DFT results

rhombohedral Y$_{8}$P$_{3}$SeS$_{4}$ in R$\bar{3}$m by DFT-r2SCAN -> resistivity times mean free path along worst axis 20.0 ×10⁻¹⁶ Ω m²
hexagonal Sr$_{3}$PtIn$_{3}$Ge$_{2}$ in P$\bar{6}$2m by DFT-r2SCAN -> resistivity times mean free path along worst axis 40.5 ×10⁻¹⁶ Ω m²
monoclinic Ag$_{2}$ZnAl in Cm by DFT-r2SCAN -> resistivity times mean free path along worst axis 11.7 ×10⁻¹⁶ Ω m²
SrCa2Mg9 in R-3m by DFT-r2SCAN -> resistivity times mean free path along worst axis 17.0 ×10⁻¹⁶ Ω m²